First-principles data

At the PBEsol (partly with r²SCAN force constants) + T-matrix and Boltzmann transport level, a Pd_{Mg} center in magnesium oxide in Fm3̄m, No. 225 (charge q = 0, 2S = 2) (remark: the same calculation in r2SCAN missed its lab check; leaves out scattering by the defect's spin or reorientation) shows a critical defect density nc for a 10% loss of lattice thermal conductivity (LTC) at 300 K of 2.7e+19 cm^-3 and a critical defect density nc for a 50% loss of lattice thermal conductivity (LTC) at 300 K of 4.6e+20 cm^-3.